Pt2LuSi2 [I4/mmm], crystal structure from r2SCAN / DFT (PBEsol) / average Fermi velocity 5.85 ×10⁵ m/s
silver subfluoride (Ag2F) [P-3m1], r2SCAN structure / r²SCAN + SOC / average Fermi velocity 10.9 ×10⁵ m/s
SnLa [Cmcm], r2SCAN-optimized geometry with lattice parameters c < a < b / r2SCAN meta-GGA / average Fermi velocity 3.98 ×10⁵ m/s
Cd2SrGe2 [I4/mmm], crystal structure from r2SCAN / HSE06 hybrid DFT / average Fermi velocity 6.90 ×10⁵ m/s
AlAgLi2 [F-43m], crystal structure from r2SCAN / HSE06 hybrid DFT / average Fermi velocity 12.1 ×10⁵ m/s
NaCl-type LaS, crystal structure from r2SCAN / HSE06 hybrid DFT (remark: without dispersion, so weakly bound layers or chains may lie too far apart) / average Fermi velocity 9.68 ×10⁵ m/s
NiYSi [Pnma], crystal structure from r2SCAN, cell edges b, a, c in order of increasing length / DFT (PBEsol) / average Fermi velocity 3.62 ×10⁵ m/s
Ni3Hf [P63/mmc], crystal structure from r2SCAN / LAK / average Fermi velocity 4.15 ×10⁵ m/s
C14 Os2Y [P63/mmc], crystal structure from r2SCAN / HSE06 hybrid DFT / average Fermi velocity 3.95 ×10⁵ m/s
TiB [Pnma], r2SCAN structure, axes b < c < a / LAK / average Fermi velocity 4.49 ×10⁵ m/s
NiTe [R-3m], crystal structure from r2SCAN / r2SCAN meta-GGA (remark: without dispersion, so weakly bound layers or chains may lie too far apart) / average Fermi velocity 5.23 ×10⁵ m/s
La4B2CI5 [C2/m], crystal structure from r²SCAN, cell edges b, c, a in order of increasing length / DFT (PBEsol) (remark: without dispersion, so weakly bound layers or chains may lie too far apart) / average Fermi velocity 4.85 ×10⁵ m/s